Simulation summary

* a-GaZnO (Ga:Zn = 1:2), Zn atom (bonded to 4 O; 2.44 Å from the defect) at interstitial H (charge -1; as a hydroxyl; nearest metals Ga at 2.3 Å, Zn at 2.4 Å, Zn at 2.6 Å, Zn at 2.7 Å and Zn at 3.0 Å): r2SCAN (remark: not checked against measurements; a learned potential made the glass; metals trap two of the electrons, and in HSE06 such forms are almost never as stable as charge +1; includes a lasting rearrangement of the glass; without the cell's charged background, about 0.2 eV higher per unit of positive charge; with the core hole its sign may differ) initial-state zinc 1s core-electron binding energy minus its mean value in the film without defects 0.30 eV, defect-induced initial-state shift in the Zn 1s binding energy of the same atom 0.24 eV
* a-InZnO (In:Zn = 1:5), Zn atom (bonded to 4 O; 3.58 Å from the defect) at an O vacancy holding one H (charge -1; as H on metal; the missing O was bonded to 2 In and 1 Zn; nearest metals In at 1.7 Å, Zn at 1.8 Å, In at 2.6 Å, Zn at 2.8 Å and In at 3.0 Å): r2SCAN (remark: not checked against measurements; a learned potential made the glass; it may ionize in a larger cell; metals trap two of the electrons, and in HSE06 such forms are almost never as stable as charge +1; without the cell's charged background, about 0.2 eV higher per unit of positive charge; with the core hole its sign may differ) initial-state zinc 1s core-electron binding energy minus its mean value in the film without defects -0.30 eV, defect-induced initial-state shift in the Zn 1s binding energy of the same atom 0.09 eV
* amorphous In-Zn oxide (In:Zn = 1:2), Zn atom (bonded to 4 O; 3.40 Å from the defect) at an O vacancy holding one H (charge -1; as H on metal; the missing O was bonded to 3 Zn; nearest metals Zn at 1.7 Å, Zn at 1.7 Å, Zn at 2.8 Å, Zn at 3.1 Å and In at 3.1 Å): r2SCAN (remark: not checked against measurements; a learned potential made the glass; it may ionize in a larger cell; metals trap two of the electrons, and in HSE06 such forms are almost never as stable as charge +1; includes a lasting rearrangement of the glass; without the cell's charged background, about 0.2 eV higher per unit of positive charge; with the core hole its sign may differ) initial-state zinc 1s core-electron binding energy minus its mean value in the film without defects -0.07 eV, defect-induced initial-state shift in the Zn 1s binding energy of the same atom -0.10 eV
* amorphous In-Ga-Zn oxide (In:Ga:Zn = 1:3:6), Zn atom (bonded to 4 O; 3.32 Å from the defect) at an O vacancy holding one H (charge +1; as H on metal; the missing O was bonded to 1 Ga and 2 Zn; nearest metals Zn at 1.8 Å, Ga at 1.8 Å, Ga at 2.8 Å, Zn at 2.9 Å and Zn at 3.4 Å): r2SCAN (remark: not checked against measurements; a learned potential made the glass; without the cell's charged background, about 0.2 eV higher per unit of positive charge; with the core hole its sign may differ) initial-state zinc 1s core-electron binding energy minus its mean value in the film without defects -0.22 eV, defect-induced initial-state shift in the Zn 1s binding energy of the same atom 0.02 eV
* amorphous oxide with a metal composition of In:Ga:Zn = 1:1:4, Zn atom (bonded to 3 O; to 4 O without the defect; 1.73 Å from the defect) at an O vacancy (charge 0; the missing O was bonded to 1 In and 2 Zn; nearest metals Zn at 1.6 Å, Zn at 1.7 Å, In at 1.8 Å, Zn at 2.8 Å and In at 3.0 Å): r2SCAN (remark: not checked against measurements; a learned potential made the glass; with the core hole its sign may differ) initial-state zinc 1s core-electron binding energy minus its mean value in the film without defects 0.68 eV, defect-induced initial-state shift in the Zn 1s binding energy of the same atom 0.53 eV
* amorphous oxide with a metal composition of In:Ga:Zn = 5:1:6, Zn atom (bonded to 3 O; to 4 O without the defect; 2.00 Å from the defect) at an O vacancy holding one H (charge -1; as H on metal; the missing O was bonded to 2 In and 2 Zn; nearest metals Zn at 2.0 Å, In at 2.0 Å, Zn at 2.2 Å, In at 2.4 Å and Zn at 3.1 Å): r2SCAN (remark: not checked against measurements; a learned potential made the glass; it may ionize in a larger cell; metals trap two of the electrons, and in HSE06 such forms are almost never as stable as charge +1; without the cell's charged background, about 0.2 eV higher per unit of positive charge; with the core hole its sign may differ) initial-state zinc 1s core-electron binding energy minus its mean value in the film without defects 0.32 eV, defect-induced initial-state shift in the Zn 1s binding energy of the same atom 0.38 eV
* amorphous oxide with a metal composition of In:Ga:Zn = 5:1:3, Zn atom (bonded to 5 O; 3.45 Å from the defect) at an O vacancy (charge 0; the missing O was bonded to 2 In and 2 Zn; nearest metals Zn at 1.5 Å, In at 1.9 Å, In at 2.0 Å, Zn at 2.9 Å and Zn at 3.5 Å): r2SCAN (remark: not checked against measurements; a learned potential made the glass; the structure isn't a minimum in HSE06; with the core hole its sign may differ) initial-state zinc 1s core-electron binding energy minus its mean value in the film without defects -0.09 eV, defect-induced initial-state shift in the Zn 1s binding energy of the same atom -0.08 eV
* amorphous Ga-Zn oxide (Ga:Zn = 2:1), Zn atom (bonded to 3 O; 2.93 Å from the defect) at interstitial H (charge +1; as a hydroxyl; nearest metals Ga at 2.3 Å, Ga at 2.5 Å, Ga at 2.5 Å, Ga at 2.7 Å and Zn at 2.8 Å): r2SCAN (remark: not checked against measurements; a learned potential made the glass; includes a lasting rearrangement of the glass; without the cell's charged background, about 0.2 eV higher per unit of positive charge; with the core hole its sign may differ) initial-state zinc 1s core-electron binding energy minus its mean value in the film without defects 0.51 eV, defect-induced initial-state shift in the Zn 1s binding energy of the same atom -0.03 eV
* amorphous In-Ga-Zn oxide (In:Ga:Zn = 2:1:3), Zn atom (bonded to 4 O; 3.13 Å from the defect) at an O vacancy holding two H (charge +2; as one H on metal and a hydroxyl; the missing O was bonded to 1 Ga and 3 Zn; nearest metals Zn at 1.9 Å, Zn at 2.0 Å, Zn at 2.3 Å, Ga at 3.1 Å and Zn at 3.4 Å): r2SCAN (remark: not checked against measurements; a learned potential made the glass; without the cell's charged background, about 0.2 eV higher per unit of positive charge; with the core hole its sign may differ) initial-state zinc 1s core-electron binding energy minus its mean value in the film without defects 0.04 eV, defect-induced initial-state shift in the Zn 1s binding energy of the same atom 0.27 eV
* a-InZnO (In:Zn = 1:3), Zn atom (bonded to 5 O; 3.93 Å from the defect) at interstitial H (charge +1; as a hydroxyl; nearest metals Zn at 2.2 Å, Zn at 2.3 Å, Zn at 2.5 Å, Zn at 2.7 Å and Zn at 2.7 Å): r2SCAN (remark: not checked against measurements; a learned potential made the glass; without the cell's charged background, about 0.2 eV higher per unit of positive charge; with the core hole its sign may differ) initial-state zinc 1s core-electron binding energy minus its mean value in the film without defects -0.28 eV, defect-induced initial-state shift in the Zn 1s binding energy of the same atom 0.14 eV
* amorphous oxide with a metal composition of In:Ga:Zn = 2:1:1, Zn atom (bonded to 5 O; to 4 O without the defect; 3.49 Å from the defect) at an O vacancy (charge 0; the missing O was bonded to 1 In and 2 Ga; nearest metals Ga at 1.1 Å, Ga at 1.7 Å, In at 2.6 Å, In at 3.0 Å and Zn at 3.3 Å): r2SCAN (remark: not checked against measurements; a learned potential made the glass; with the core hole its sign may differ) initial-state zinc 1s core-electron binding energy minus its mean value in the film without defects -0.25 eV, defect-induced initial-state shift in the Zn 1s binding energy of the same atom 0.00 eV
* amorphous Ga-Zn oxide (Ga:Zn = 1:1), Zn atom (bonded to 3 O; to 4 O without the defect; 1.72 Å from the defect) at an O vacancy (charge 0; the missing O was bonded to 1 Ga and 2 Zn; nearest metals Ga at 1.5 Å, Zn at 1.6 Å, Zn at 1.7 Å, Zn at 3.5 Å and Zn at 3.6 Å): r2SCAN (remark: not checked against measurements; a learned potential made the glass; with the core hole its sign may differ) initial-state zinc 1s core-electron binding energy minus its mean value in the film without defects 0.79 eV, defect-induced initial-state shift in the Zn 1s binding energy of the same atom 1.09 eV
* a-GaZnO (Ga:Zn = 1:5), Zn atom (bonded to 4 O; 2.95 Å from the defect) at interstitial H (charge +1; as a hydroxyl; nearest metals Zn at 2.5 Å, Zn at 2.5 Å, Zn at 2.6 Å, Zn at 2.8 Å and Zn at 2.9 Å): r2SCAN (remark: not checked against measurements; a learned potential made the glass; includes a lasting rearrangement of the glass; without the cell's charged background, about 0.2 eV higher per unit of positive charge; with the core hole its sign may differ) initial-state zinc 1s core-electron binding energy minus its mean value in the film without defects 0.05 eV, defect-induced initial-state shift in the Zn 1s binding energy of the same atom 0.01 eV
* amorphous In-Ga-Zn oxide (In:Ga:Zn = 2:3:1), Zn atom (bonded to 4 O; 2.93 Å from the defect) at an O vacancy holding one H (charge -1; as H on metal; the missing O was bonded to 3 In; nearest metals In at 1.8 Å, In at 2.3 Å, In at 2.5 Å, Zn at 2.9 Å and Ga at 3.0 Å): r2SCAN (remark: not checked against measurements; a learned potential made the glass; metals trap two of the electrons, and in HSE06 such forms are almost never as stable as charge +1; without the cell's charged background, about 0.2 eV higher per unit of positive charge; with the core hole its sign may differ) initial-state zinc 1s core-electron binding energy minus its mean value in the film without defects 0.38 eV, defect-induced initial-state shift in the Zn 1s binding energy of the same atom 0.17 eV
* a-InZnO (In:Zn = 2:1), Zn atom (neighbours O at 1.97, 1.98, 2.03 and 2.04 Å; nearest metal Zn at 3.03 Å), defect-free, melt-quenched sample 7: r2SCAN (remark: not checked against measurements; a learned potential made the glass) initial-state zinc 1s core-electron binding energy minus its mean value in the film without defects -0.03 eV
* amorphous oxide with a metal composition of In:Ga:Zn = 1:2:1, Zn atom (bonded to 4 O; 2.09 Å from the defect) at an O vacancy (charge +2; the missing O was bonded to 1 In, 1 Ga and 1 Zn; nearest metals Ga at 1.9 Å, Zn at 2.1 Å, In at 3.0 Å, In at 3.1 Å and In at 3.4 Å): r2SCAN (remark: not checked against measurements; a learned potential made the glass; the structure isn't a minimum in HSE06; includes a lasting rearrangement of the glass; without the cell's charged background, about 0.2 eV higher per unit of positive charge; with the core hole its sign may differ) initial-state zinc 1s core-electron binding energy minus its mean value in the film without defects 0.24 eV, defect-induced initial-state shift in the Zn 1s binding energy of the same atom 0.17 eV